Calculated properties

r2SCAN gives N4NpRb2U (P2/m) a DOS at E_F with SOC of 0.30 per eV per atom.
r2SCAN predicts that hcp Ir has a DOS at E_F with SOC of 1.12 per eV per atom and a cohesive energy including spin-orbit coupling of 6.30 eV atom⁻¹. In the lab, Ir (Fm-3m) shows a cohesive energy of 6.93 eV per atom.
r2SCAN+rVV10 gives LaTh3Bi4 (Cmmm) a DOS at E_F with SOC of 0.68 per eV per atom.
r2SCAN predicts that FePt2 (I4/mmm) has a DOS at E_F with SOC of 0.60 per eV per atom and a cohesive energy including spin-orbit coupling of 5.25 eV atom⁻¹.